With transition-state theory on r2SCAN+rVV10, we obtain for the reaction Hf(NMe2)4 → HfC8H24N4(H)* (in which the surface's O-H bond parts, with what it took from the surface in brackets; Hf(NMe2)4 = tetrakis(dimethylamido)hafnium) at a full inhibitor layer of 1-hexyne (bound by BuCCH + OH* → C6H9* + H2O; 5.0 per nm²) on amorphous HfO2 with 6.7 OH per nm² (1.19 nm² cell, gas at 10 Pa) (remark: not checked against measurements; a higher saddle may lie on the way; an unconfirmed saddle; one patch of a glass that a learned potential made; the inhibitors move aside, over an unknown barrier; with estimated vibrations) a Arrhenius activation energy of the reaction from the adsorbed state (250 °C) of 2.70 eV, a log10 of the prefactor of the reaction from the adsorbed state in s⁻¹ (250 °C) of 9.9, a log10 of the rate constant of the reaction from the adsorbed state in s⁻¹ (250 °C) of -16.1 and a log10 of the forward rate per site in s⁻¹, ignoring the reverse reaction (250 °C) of -27.6.